InGaZnO4 (amorphous, low density, 5.24 g/cm³), O atom (bonded to 2 In and 1 Ga; 3.54 Å from the defect) at interstitial H (charge +1; as a hydroxyl; nearest metals Zn at 2.5 Å, In at 2.7 Å, Ga at 3.2 Å, Ga at 3.4 Å and Zn at 3.5 Å)
functional: LAK on r2SCAN geometries
remark: such values missed their lab check; a learned potential made the glass
quadrupole coupling C_Q of ¹⁷O: 3.69 MHz